First-principles data

antifluorite Li2Se (Fm-3m), under 2 GPa pressure
functional: PBEsol
lowest zone-center optical phonon frequency (negative if imaginary): 315.5 1/cm
orientation-averaged phonon thermal conductivity at room temperature: 16.07 W/(m·K)
average κL at room temperature (isotopically pure): 18.28 W/(m·K)

NbWC (Pmn21)
functional: r²SCAN
lowest zone-center optical phonon frequency (negative if imaginary): 129.2 1/cm